Calculations on Na3Tl3Ga2N6 (space group P-6) (cell parameters taken from Na3In3Ga2N6) with DFT-LDA yield a near-Fermi-level density of states (DOS, window half-width ≈ 0.4 eV) of 0.521 states/eV per atom.